Relaxed structures from a DFT study of Cu on Si's site at the Si core of the Frank partial of vacancy type in SiC (P63mc)

They can include metastable forms and reference structures, such as a clean host or a free molecule. Learned potentials proposed many of the starting structures, and made any amorphous part.

The defect in the dipole's cell (C360CuSi359, charge -1), relaxed in r2SCAN:
720
Lattice="15.9459 -19.0004 0.0069 16.0182 19.0004 0.1043 0 0 12.3107" pbc="T T T"
C 15.934 -9.072 0.033
Si 19.47 -8.437 0.047
C 14.193 -6.486 0.048
C 21.252 -8.994 0.051
Si 24.799 -8.031 0.065
C 19.475 -6.551 0.064
Si 15.978 -5.93 0.062
Si 21.23 -5.871 0.07
C 16.024 -4.059 0.09
C 21.236 -4.013 0.085
C 10.708 -3.705 0.063
Si 17.787 -3.439 0.092
Si 12.546 -3.335 0.093
Si 22.972 -3.339 0.092
C 17.861 -1.566 0.118
C 23.068 -1.481 0.128
Si 16.124 -0.934 0.134
Si 21.303 -0.932 0.12
C 28.181 -0.382 0.118
C 21.229 0.904 0.115
Si 19.511 1.549 0.124
C 8.987 2.866 0.117
C 24.691 3.14 0.106
C 14.289 3.411 0.146
C 19.487 3.421 0.112
Si 10.731 3.748 0.146
Si 21.25 3.98 0.1
Si 16.028 4.058 0.13
C 10.687 5.606 0.111
Si 7.116 5.748 0.067
C 21.275 5.845 0.089
C 16.008 5.931 0.109
Si 12.456 6.378 0.111
Si 17.77 6.57 0.101
C 7.127 7.656 0.066
C 12.467 8.256 0.094
C 17.768 8.462 0.086
Si 10.659 8.687 0.087
Si 15.992 9.078 0.088
C 10.662 10.569 0.07
C 12.688 -1.509 0.169
Si 10.978 -0.868 0.223
C 16.116 0.931 0.157
Si 14.383 1.552 0.185
C 11.041 0.92 0.281
Si 24.345 1.359 0.278
Si 9.221 1.025 0.392
Si 6.355 0.231 1.228
C 7.999 -3.317 1.409
Si 4.46 -2.306 1.429
C 4.497 -0.357 1.357
C 16.787 -16.754 1.487
C 18.619 -14.2 1.528
C 13.233 -14.037 1.519
Si 15.03 -13.49 1.525
C 15.042 -11.569 1.549
C 9.728 -11.085 1.534
Si 13.284 -10.821 1.544
C 7.944 -8.383 1.509
Si 11.513 -8.145 1.544
C 6.166 -5.673 1.483
Si 7.97 -5.223 1.467
C 2.635 -2.904 1.46
Si 0.803 0.319 1.454
Si 27.246 0.502 1.535
C 6.349 2.286 1.483
Si 2.663 2.877 1.48
Si 20.405 -13.518 1.551
C 20.401 -11.587 1.576
Si 18.606 -10.998 1.565
C 18.597 -9.097 1.581
C 13.265 -8.927 1.56
C 23.925 -8.744 1.604
Si 16.828 -8.457 1.577
Si 22.118 -8.306 1.597
C 16.841 -6.568 1.598
C 22.117 -6.44 1.607
C 11.518 -6.262 1.558
Si 18.606 -5.939 1.606
Si 13.337 -5.831 1.589
Si 23.869 -5.717 1.612
C 18.638 -4.066 1.627
C 13.394 -3.981 1.628
C 23.847 -3.905 1.618
Si 15.178 -3.417 1.634
Si 20.387 -3.408 1.63
Si 9.816 -3.009 1.605
Si 25.495 -2.973 1.605
C 29.131 -2.964 1.607
Si 24.211 -1.114 1.599
C 30.934 -0.313 1.586
C 25.328 0.419 1.558
Si 22.191 1.521 1.6
C 27.374 2.516 1.596
Si 29.191 3.018 1.599
Si 8.036 3.309 1.631
C 22.088 3.374 1.643
Si 23.874 3.827 1.633
C 8.028 5.22 1.617
C 23.93 5.667 1.633
C 18.641 5.93 1.64
Si 25.754 6.018 1.627
Si 9.776 6.1 1.643
Si 15.124 6.537 1.646
Si 20.418 6.502 1.632
C 9.797 7.983 1.627
Si 7.982 8.377 1.607
C 15.122 8.423 1.63
C 20.418 8.387 1.621
Si 23.993 8.727 1.623
Si 13.328 8.945 1.629
Si 18.657 9.075 1.622
C 13.318 10.843 1.614
C 18.644 10.973 1.61
Si 11.509 11.309 1.606
Si 22.203 11.416 1.607
Si 16.86 11.631 1.61
C 11.495 13.227 1.596
C 16.846 13.551 1.597
Si 13.228 14.084 1.603
Si 18.641 14.172 1.587
Si 14.986 16.748 1.585
C 15.27 -1.553 1.673
C 20.464 -1.548 1.66
Si 13.545 -0.914 1.705
Si 18.716 -0.937 1.662
C 13.563 0.928 1.735
C 18.697 0.929 1.678
Si 16.959 1.563 1.689
C 11.676 3.323 1.696
C 16.894 3.439 1.668
Si 13.407 3.992 1.681
Si 18.643 4.053 1.655
C 13.369 5.842 1.653
C 9.948 -1.177 1.792
Si 11.825 1.509 1.794
C 8.763 -0.068 2.041
C 7.284 -0.56 2.611
Si 7.181 -2.51 2.904
Si 3.571 0.304 2.933
C 14.05 -16.694 3.035
Si 15.876 -16.101 3.033
Si 8.847 -7.846 3.048
C 8.832 -5.947 3.024
Si 5.314 -4.947 3.015
C 5.349 -3.003 2.977
C 1.734 -0.327 2.98
C 3.589 2.237 3.01
Si 5.403 2.908 3.031
C 15.915 -14.173 3.06
Si 17.712 -13.557 3.071
Si 12.383 -13.301 3.061
C 17.717 -11.637 3.098
C 12.382 -11.382 3.08
Si 15.941 -10.97 3.092
Si 21.264 -10.885 3.124
Si 10.637 -10.565 3.073
C 15.934 -9.073 3.11
C 21.251 -8.998 3.13
C 10.601 -8.672 3.079
Si 14.177 -8.365 3.104
Si 19.472 -8.435 3.125
Si 24.8 -8.041 3.148
C 14.193 -6.486 3.125
C 19.479 -6.547 3.142
C 24.803 -6.174 3.149
Si 15.979 -5.93 3.139
Si 21.236 -5.866 3.147
Si 10.66 -5.57 3.096
Si 26.525 -5.26 3.147
C 10.707 -3.705 3.141
C 26.496 -3.331 3.145
Si 28.179 -2.338 3.134
C 28.105 -0.278 3.121
Si 29.987 0.347 3.118
Si 24.606 1.233 3.126
Si 26.562 3.316 3.143
C 5.383 4.872 3.083
Si 7.116 5.748 3.144
C 7.127 7.655 3.143
C 10.665 10.565 3.148
C 21.304 10.848 3.148
Si 19.539 11.586 3.146
C 14.154 13.483 3.143
C 19.532 13.505 3.129
Si 15.934 14.183 3.135
C 15.916 16.11 3.124
Si 17.735 16.748 3.104
C 16.026 -4.059 3.168
C 21.252 -4 3.161
Si 17.789 -3.437 3.169
Si 12.545 -3.335 3.171
Si 22.996 -3.322 3.152
C 17.861 -1.564 3.196
C 12.686 -1.509 3.245
C 23.164 -1.424 3.154
Si 16.125 -0.935 3.211
Si 21.369 -0.907 3.179
C 16.124 0.93 3.23
C 21.341 0.925 3.203
Si 19.575 1.551 3.206
C 8.986 2.866 3.195
C 24.702 3.08 3.15
C 14.291 3.411 3.222
C 19.495 3.421 3.195
Si 10.73 3.748 3.224
Si 21.253 3.983 3.188
Si 16.031 4.057 3.205
C 26.601 5.247 3.161
C 10.687 5.606 3.189
C 21.276 5.849 3.175
C 16.009 5.93 3.186
Si 23.073 6.338 3.166
Si 12.456 6.376 3.188
Si 17.77 6.57 3.177
C 23.074 8.212 3.162
C 12.468 8.253 3.171
C 17.768 8.461 3.163
Si 10.661 8.685 3.164
Si 21.32 8.957 3.159
Si 15.992 9.077 3.165
C 15.976 10.977 3.152
Si 14.177 11.55 3.152
Si 10.976 -0.868 3.3
Si 14.388 1.552 3.26
C 11.039 0.92 3.358
Si 9.22 1.025 3.47
Si 6.356 0.231 4.305
C 4.5 -0.357 4.435
Si 7.97 -5.223 4.545
C 7.999 -3.317 4.487
C 2.636 -2.905 4.538
Si 4.461 -2.306 4.506
Si 0.798 0.32 4.53
C 16.787 -16.755 4.567
C 18.618 -14.201 4.606
C 13.236 -14.037 4.598
Si 15.032 -13.49 4.604
Si 20.405 -13.519 4.63
C 15.042 -11.569 4.627
C 9.73 -11.096 4.607
Si 18.606 -10.997 4.643
Si 13.284 -10.824 4.623
C 13.265 -8.929 4.636
C 7.946 -8.382 4.587
Si 11.514 -8.144 4.622
C 11.518 -6.261 4.636
C 6.166 -5.674 4.561
C 25.363 0.424 4.639
C 6.35 2.287 4.561
Si 2.664 2.876 4.559
C 20.401 -11.588 4.654
C 18.597 -9.097 4.659
C 23.925 -8.749 4.683
Si 16.828 -8.457 4.655
Si 22.118 -8.307 4.674
C 16.842 -6.567 4.675
C 22.118 -6.439 4.684
Si 18.609 -5.936 4.683
Si 13.337 -5.83 4.666
Si 23.868 -5.713 4.686
C 18.645 -4.062 4.702
C 13.394 -3.981 4.705
C 23.846 -3.894 4.69
Si 15.177 -3.417 4.71
Si 20.397 -3.4 4.701
Si 9.816 -3.009 4.683
Si 25.5 -2.976 4.689
C 29.12 -2.941 4.678
C 15.267 -1.553 4.747
C 20.493 -1.536 4.716
Si 24.238 -1.1 4.683
Si 18.733 -0.936 4.728
C 30.91 -0.311 4.66
Si 27.251 0.516 4.665
C 18.714 0.929 4.744
C 27.381 2.52 4.686
Si 29.198 3.023 4.685
Si 8.036 3.309 4.708
C 16.894 3.439 4.744
C 22.099 3.353 4.73
Si 23.883 3.794 4.697
Si 18.641 4.053 4.731
C 8.028 5.22 4.695
C 23.935 5.646 4.694
C 13.37 5.842 4.73
C 18.639 5.93 4.717
Si 25.757 6.001 4.703
Si 9.776 6.099 4.72
Si 15.124 6.537 4.723
Si 20.413 6.509 4.708
C 9.798 7.983 4.706
Si 7.982 8.374 4.685
C 15.123 8.421 4.707
C 20.415 8.392 4.698
Si 23.995 8.728 4.698
Si 13.329 8.942 4.707
Si 18.655 9.076 4.699
C 13.32 10.838 4.692
C 18.643 10.974 4.687
Si 11.512 11.302 4.687
Si 22.203 11.416 4.685
Si 16.86 11.63 4.688
C 11.499 13.217 4.681
C 16.847 13.55 4.674
Si 13.225 14.085 4.678
Si 18.642 14.172 4.665
Si 14.982 16.751 4.661
Si 13.543 -0.914 4.78
C 13.563 0.928 4.808
Si 22.226 1.497 4.811
Si 16.968 1.563 4.758
C 11.676 3.323 4.773
Si 13.407 3.991 4.758
C 9.948 -1.177 4.869
Si 11.824 1.509 4.87
C 8.763 -0.068 5.119
C 7.284 -0.56 5.689
Si 7.181 -2.51 5.982
Si 3.57 0.304 6.008
C 14.047 -16.695 6.118
Si 15.874 -16.102 6.115
C 15.914 -14.173 6.14
Si 17.711 -13.558 6.149
Si 12.382 -13.3 6.143
Si 10.636 -10.565 6.148
Si 8.847 -7.847 6.126
C 8.832 -5.947 6.102
Si 5.314 -4.947 6.093
C 5.349 -3.003 6.054
C 1.733 -0.327 6.053
Si 24.512 1.255 6.086
C 3.589 2.237 6.089
Si 5.403 2.908 6.11
C 17.717 -11.637 6.175
C 12.383 -11.382 6.158
Si 15.94 -10.971 6.171
Si 21.264 -10.885 6.201
C 15.934 -9.074 6.187
C 21.251 -8.998 6.208
C 10.601 -8.672 6.154
Si 14.176 -8.366 6.181
Si 19.472 -8.436 6.203
Si 24.8 -8.041 6.224
C 14.193 -6.487 6.202
C 19.479 -6.547 6.22
C 24.803 -6.174 6.223
Si 15.979 -5.93 6.216
Si 21.235 -5.867 6.224
Si 10.66 -5.57 6.174
Si 26.524 -5.261 6.229
C 16.025 -4.059 6.243
C 21.249 -4.001 6.235
C 10.707 -3.705 6.218
Si 17.788 -3.438 6.242
Si 12.546 -3.334 6.248
Si 22.992 -3.32 6.227
C 26.494 -3.332 6.229
Si 28.175 -2.338 6.222
C 23.152 -1.422 6.223
C 28.089 -0.279 6.215
Si 29.979 0.347 6.211
C 24.704 3.09 6.227
Si 26.554 3.316 6.239
C 5.383 4.872 6.161
C 26.601 5.248 6.239
Si 7.117 5.747 6.223
C 21.272 5.855 6.245
Si 23.072 6.336 6.231
C 7.127 7.655 6.222
C 23.074 8.211 6.233
C 12.468 8.253 6.249
C 17.768 8.462 6.241
Si 10.661 8.685 6.243
Si 21.32 8.957 6.235
Si 15.992 9.077 6.243
C 10.665 10.565 6.228
C 21.304 10.847 6.225
C 15.976 10.977 6.229
Si 14.177 11.55 6.227
Si 19.539 11.585 6.223
C 14.154 13.483 6.215
C 19.532 13.505 6.207
Si 15.934 14.183 6.211
C 15.915 16.109 6.197
Si 17.735 16.748 6.18
C 17.859 -1.564 6.259
C 12.686 -1.509 6.323
Si 16.123 -0.934 6.281
Si 21.353 -0.911 6.263
C 16.121 0.931 6.297
C 21.275 0.919 6.323
Si 14.386 1.552 6.332
Si 19.539 1.551 6.296
C 8.987 2.866 6.272
C 14.29 3.411 6.299
C 19.486 3.423 6.271
Si 10.731 3.748 6.301
Si 21.243 3.993 6.258
Si 16.029 4.057 6.282
C 10.687 5.606 6.266
C 16.008 5.93 6.263
Si 12.456 6.376 6.266
Si 17.77 6.57 6.254
Si 10.977 -0.868 6.378
C 11.04 0.92 6.434
Si 9.22 1.025 6.547
Si 6.355 0.231 7.383
C 4.498 -0.357 7.512
C 16.786 -16.755 7.647
C 6.166 -5.674 7.638
Si 7.97 -5.223 7.623
C 7.999 -3.317 7.565
C 2.635 -2.905 7.615
Si 4.46 -2.306 7.583
Si 0.8 0.318 7.605
C 6.35 2.286 7.639
Si 2.662 2.876 7.638
C 18.618 -14.201 7.684
C 13.23 -14.039 7.678
Si 15.027 -13.492 7.684
Si 20.405 -13.518 7.708
C 15.041 -11.57 7.705
C 20.401 -11.587 7.732
C 9.727 -11.086 7.681
Si 18.606 -10.998 7.72
Si 13.284 -10.822 7.701
C 18.596 -9.098 7.736
C 13.265 -8.927 7.713
Si 16.827 -8.458 7.732
C 7.944 -8.383 7.664
Si 11.513 -8.145 7.699
C 11.518 -6.262 7.713
Si 13.337 -5.831 7.743
C 29.129 -2.964 7.747
C 30.927 -0.314 7.732
C 25.258 0.444 7.723
Si 18.641 14.172 7.742
Si 14.983 16.747 7.736
C 23.925 -8.745 7.763
Si 22.117 -8.306 7.751
C 16.84 -6.568 7.752
C 22.116 -6.44 7.761
Si 18.605 -5.94 7.76
Si 23.868 -5.716 7.76
C 18.635 -4.068 7.778
C 13.394 -3.981 7.782
C 23.843 -3.904 7.761
Si 15.178 -3.417 7.787
Si 20.383 -3.412 7.773
Si 9.816 -3.009 7.761
Si 25.491 -2.969 7.769
C 15.27 -1.552 7.823
C 20.453 -1.554 7.777
Si 24.2 -1.112 7.765
Si 18.707 -0.937 7.798
Si 27.202 0.51 7.79
C 18.67 0.928 7.822
Si 16.942 1.564 7.835
C 27.365 2.514 7.775
Si 29.184 3.016 7.772
Si 8.036 3.309 7.786
C 16.888 3.44 7.822
C 22.075 3.383 7.798
Si 23.868 3.822 7.755
Si 13.406 3.992 7.835
Si 18.636 4.056 7.809
C 8.029 5.219 7.773
C 23.927 5.665 7.761
C 13.37 5.842 7.808
C 18.638 5.932 7.795
Si 25.752 6.016 7.777
Si 9.776 6.1 7.798
Si 15.124 6.537 7.8
Si 20.415 6.506 7.787
C 9.797 7.983 7.784
Si 7.982 8.377 7.764
C 15.122 8.423 7.785
C 20.418 8.39 7.777
Si 23.993 8.726 7.774
Si 13.328 8.944 7.785
Si 18.656 9.075 7.778
C 13.318 10.843 7.77
C 18.643 10.974 7.765
Si 11.509 11.308 7.769
Si 22.202 11.416 7.763
Si 16.86 11.631 7.765
C 11.495 13.226 7.766
C 16.847 13.55 7.751
Si 13.227 14.084 7.752
C 9.949 -1.177 7.947
Si 13.545 -0.913 7.857
C 13.563 0.928 7.884
Si 11.825 1.509 7.946
Si 22.129 1.533 7.896
C 11.676 3.323 7.85
C 8.764 -0.068 8.197
C 7.284 -0.56 8.767
C 5.349 -3.003 9.132
Si 7.181 -2.51 9.059
C 1.732 -0.328 9.132
Si 3.569 0.304 9.086
Si 24.302 1.359 9.056
C 14.035 -16.701 9.197
Si 15.862 -16.106 9.194
C 15.913 -14.174 9.217
Si 17.709 -13.559 9.226
Si 12.375 -13.295 9.221
C 12.383 -11.376 9.236
Si 15.941 -10.969 9.248
Si 10.635 -10.567 9.226
C 10.599 -8.673 9.233
Si 8.847 -7.848 9.203
C 8.832 -5.947 9.18
Si 5.314 -4.947 9.17
C 28.155 -0.381 9.212
C 3.589 2.237 9.166
Si 5.403 2.908 9.187
C 5.383 4.872 9.239
C 17.717 -11.638 9.252
Si 21.264 -10.883 9.28
C 15.934 -9.073 9.264
C 21.252 -8.994 9.287
Si 14.176 -8.365 9.258
Si 19.47 -8.437 9.281
Si 24.798 -8.031 9.305
C 19.475 -6.551 9.298
C 14.192 -6.486 9.28
C 24.8 -6.159 9.306
Si 15.977 -5.93 9.294
Si 21.229 -5.872 9.301
Si 10.66 -5.57 9.252
Si 26.517 -5.237 9.313
C 16.023 -4.059 9.322
C 21.235 -4.013 9.311
C 10.708 -3.705 9.296
Si 17.786 -3.44 9.322
Si 12.547 -3.334 9.326
Si 22.97 -3.337 9.289
C 26.483 -3.297 9.315
Si 28.189 -2.327 9.284
C 17.857 -1.566 9.342
C 23.062 -1.478 9.255
Si 21.296 -0.934 9.313
Si 29.966 0.327 9.279
C 24.684 3.133 9.275
Si 26.535 3.342 9.317
Si 21.244 3.987 9.342
C 26.588 5.275 9.304
C 10.687 5.606 9.344
Si 7.116 5.748 9.3
C 21.272 5.849 9.332
C 16.007 5.931 9.341
Si 23.074 6.328 9.315
Si 12.456 6.377 9.344
Si 17.769 6.571 9.333
C 7.127 7.656 9.3
C 23.075 8.205 9.314
C 12.467 8.255 9.327
C 17.768 8.463 9.319
Si 10.659 8.687 9.32
Si 21.322 8.955 9.314
Si 15.991 9.078 9.321
C 10.662 10.568 9.306
C 21.304 10.847 9.303
C 15.976 10.978 9.307
Si 14.177 11.553 9.306
Si 19.539 11.585 9.301
C 14.154 13.486 9.294
C 19.531 13.505 9.284
Si 15.933 14.184 9.289
C 15.915 16.109 9.275
Si 17.733 16.748 9.258
C 12.688 -1.508 9.401
Si 16.121 -0.934 9.362
C 16.109 0.931 9.38
C 21.198 0.902 9.371
Si 14.379 1.552 9.412
Si 19.489 1.551 9.366
C 8.987 2.866 9.35
C 14.288 3.412 9.378
C 19.481 3.423 9.351
Si 10.731 3.748 9.379
Si 16.026 4.058 9.361
Si 10.978 -0.868 9.455
C 11.041 0.92 9.513
Si 9.221 1.025 9.625
Si 6.355 0.231 10.46
C 7.999 -3.317 10.643
C 4.498 -0.357 10.59
C 16.785 -16.757 10.722
C 7.944 -8.384 10.742
C 6.166 -5.674 10.716
Si 7.97 -5.223 10.701
C 2.634 -2.904 10.693
Si 4.459 -2.306 10.661
Si 0.795 0.317 10.683
C 6.35 2.287 10.716
Si 2.661 2.875 10.714
C 18.618 -14.201 10.761
C 13.24 -14.02 10.754
Si 15.029 -13.485 10.76
Si 20.404 -13.519 10.785
C 15.045 -11.563 10.783
C 20.401 -11.588 10.809
C 9.725 -11.091 10.763
Si 18.605 -10.999 10.798
Si 13.286 -10.82 10.777
C 18.595 -9.099 10.814
C 13.265 -8.926 10.791
C 23.925 -8.744 10.839
Si 16.826 -8.458 10.81
Si 22.121 -8.297 10.829
Si 11.513 -8.145 10.777
C 16.839 -6.569 10.83
C 22.123 -6.424 10.84
C 11.518 -6.262 10.791
Si 18.604 -5.94 10.838
Si 13.337 -5.831 10.821
Si 23.876 -5.677 10.841
C 23.852 -3.84 10.844
Si 9.817 -3.009 10.838
C 29.127 -2.952 10.83
Si 25.488 -2.841 10.842
Si 23.936 -1.045 10.844
C 30.922 -0.319 10.811
Cu 27.513 0.644 10.823
C 23.903 0.781 10.838
C 27.322 2.665 10.845
Si 29.149 3.028 10.842
Si 23.879 3.785 10.85
Si 7.981 8.378 10.84
C 13.318 10.843 10.847
C 18.643 10.974 10.843
Si 11.51 11.31 10.843
Si 22.203 11.416 10.84
Si 16.86 11.631 10.843
C 11.498 13.226 10.836
C 16.846 13.551 10.83
Si 13.227 14.092 10.832
Si 18.641 14.172 10.82
Si 14.982 16.747 10.815
C 18.634 -4.068 10.858
C 13.394 -3.981 10.861
Si 15.178 -3.417 10.867
Si 20.385 -3.415 10.857
C 15.271 -1.552 10.904
C 20.46 -1.555 10.873
Si 13.545 -0.913 10.937
Si 18.707 -0.939 10.885
C 18.657 0.925 10.905
Si 22.089 1.449 10.884
Si 16.935 1.563 10.918
Si 8.036 3.309 10.864
C 11.676 3.323 10.929
C 22.096 3.313 10.873
C 16.886 3.44 10.901
Si 13.406 3.992 10.914
Si 18.633 4.057 10.888
C 8.028 5.22 10.851
C 23.925 5.64 10.853
C 13.369 5.843 10.886
C 18.637 5.932 10.873
Si 25.75 6.008 10.857
Si 9.776 6.1 10.876
Si 15.124 6.538 10.879
Si 20.414 6.508 10.866
C 9.796 7.984 10.861
C 15.122 8.423 10.863
C 20.417 8.391 10.855
Si 23.993 8.725 10.854
Si 13.328 8.945 10.863
Si 18.655 9.076 10.856
C 9.949 -1.177 11.025
C 13.563 0.928 10.967
Si 11.825 1.509 11.026
C 8.764 -0.068 11.274
C 7.284 -0.56 11.844
Si 7.181 -2.509 12.137
Si 5.314 -4.947 12.248
C 5.349 -3.003 12.21
C 1.732 -0.327 12.21
Si 3.569 0.304 12.164
C 3.589 2.237 12.243
C 14.039 -16.7 12.265
Si 15.865 -16.104 12.264
C 15.914 -14.173 12.293
Si 17.71 -13.559 12.304
Si 12.377 -13.293 12.293
C 17.717 -11.637 12.331
C 12.384 -11.375 12.313
Si 15.942 -10.969 12.326
Si 10.635 -10.566 12.304
C 10.6 -8.672 12.31
Si 14.176 -8.365 12.337
Si 8.847 -7.847 12.281
C 8.832 -5.947 12.257
Si 10.66 -5.57 12.329
Si 5.403 2.908 12.264
C 5.383 4.872 12.316
Si 17.734 16.749 12.336
Si 21.264 -10.883 12.355
C 24.801 -6.159 12.376
Si 26.518 -5.237 12.371
C 26.487 -3.296 12.367
Si 28.196 -2.327 12.379
Si 29.979 0.326 12.357
Si 26.542 3.349 12.375
C 26.591 5.278 12.408
Si 23.074 6.328 12.395
C 23.075 8.206 12.393
Si 21.322 8.955 12.392
C 21.305 10.847 12.381
C 15.976 10.978 12.385
Si 14.177 11.553 12.383
Si 19.539 11.585 12.379
C 14.154 13.487 12.373
C 19.531 13.505 12.362
Si 15.934 14.184 12.367
C 15.916 16.109 12.355
